{"compound": "yttrium scandium gallium nitride Y₂Sc₃GaN₆", "space_group": "Cm", "method": "MACE-MPA-0+D3(BJ) (machine-learned potential)", "lowest optical-branch frequency at the BZ center (negative for an imaginary mode) [1/cm]": 98.61}
{"compound": "indium gold antimonide InAuSb₂", "space_group": "P3m1", "method": "DFT-PBEsol", "lowest optical-branch frequency at the BZ center (negative for an imaginary mode) [1/cm]": 24.64}